Simulation summary

| Formula | Symmetry | Method | n (λ = 589 nm, E nearly ⊥ bc) | Refractive index n for 589 nm light polarised at 5° to the c axis | n$_{b}$(589 nm) |
|---|---|---|---|---|---|
| C$_{11}$H$_{15}$ClN$_{4}$ | P2$_{1}$, #4 | r²SCAN+rVV10 shifted to the HSE06 gap | 1.64 | 1.69 | 1.69 |